Calculated properties

We ran binary-encounter-Bethe (BEB) theory on G0W0 levels//ωB97X-D3(BJ) on gaseous HOF (name: hypofluorous acid) (remark: not checked against measurements) and found that its total electron-impact ionization cross section at 15 eV is 0.0821 Å², its total electron-impact ionization cross section at 20 eV is 0.499 Å², its total electron-impact ionization cross section at 30 eV is 1.50 Å², its total electron-impact ionization cross section at 50 eV is 2.61 Å², its total electron-impact ionization cross section at 70 eV is 3.09 Å² and its total electron-impact ionization cross section at 100 eV is 3.30 Å².
When gaseous C5F12 (name: perfluoropentane) is calculated with binary-encounter-Bethe (BEB) theory on G0W0 levels//ωB97X-D3(BJ) (remark: not checked against measurements), the total electron-impact ionization cross section at 15 eV is 0.0756 Å², the total electron-impact ionization cross section at 20 eV is 1.74 Å², the total electron-impact ionization cross section at 30 eV is 7.64 Å², the total electron-impact ionization cross section at 50 eV is 15.0 Å², the total electron-impact ionization cross section at 70 eV is 18.5 Å² and the total electron-impact ionization cross section at 100 eV is 20.3 Å².
We ran binary-encounter-Bethe (BEB) theory on G0W0 levels//ωB97X-D3(BJ) on gaseous GeF4(NCMe) (name: (acetonitrile)tetrafluorogermanium) (remark: not checked against measurements) and found that its total electron-impact ionization cross section at 15 eV is 0.143 Å², its total electron-impact ionization cross section at 20 eV is 2.21 Å², its total electron-impact ionization cross section at 30 eV is 6.46 Å², its total electron-impact ionization cross section at 50 eV is 10.9 Å², its total electron-impact ionization cross section at 70 eV is 12.6 Å² and its total electron-impact ionization cross section at 100 eV is 13.1 Å².
When gaseous TiF4(CO) (name: carbonyltetrafluorotitanium) is calculated with binary-encounter-Bethe (BEB) theory on G0W0 levels//ωB97X-D3(BJ) (remark: not checked against measurements), the total electron-impact ionization cross section at 15 eV is 0.0158 Å², the total electron-impact ionization cross section at 20 eV is 1.43 Å², the total electron-impact ionization cross section at 30 eV is 4.65 Å², the total electron-impact ionization cross section at 50 eV is 8.11 Å², the total electron-impact ionization cross section at 70 eV is 9.66 Å² and the total electron-impact ionization cross section at 100 eV is 10.4 Å².
We ran binary-encounter-Bethe (BEB) theory on G0W0 levels//ωB97X-D3(BJ) on gaseous POCl3 (name: phosphoryl chloride) (remark: not checked against measurements) and found that its total electron-impact ionization cross section at 15 eV is 1.11 Å², its total electron-impact ionization cross section at 20 eV is 4.15 Å², its total electron-impact ionization cross section at 30 eV is 8.69 Å², its total electron-impact ionization cross section at 50 eV is 12.6 Å², its total electron-impact ionization cross section at 70 eV is 13.5 Å² and its total electron-impact ionization cross section at 100 eV is 13.2 Å².
When gaseous BHFCl (name: chlorofluoroborane) is calculated with binary-encounter-Bethe (BEB) theory on G0W0 levels//ωB97X-D3(BJ) (remark: not checked against measurements), the total electron-impact ionization cross section at 15 eV is 0.426 Å², the total electron-impact ionization cross section at 20 eV is 1.63 Å², the total electron-impact ionization cross section at 30 eV is 3.72 Å², the total electron-impact ionization cross section at 50 eV is 5.62 Å², the total electron-impact ionization cross section at 70 eV is 6.15 Å² and the total electron-impact ionization cross section at 100 eV is 6.15 Å².